Computed values

* NbWS4 [Cm], +2% biaxial strain in the (100) plane: PBE+D3(BJ) V/N 18.4 Å³ per atom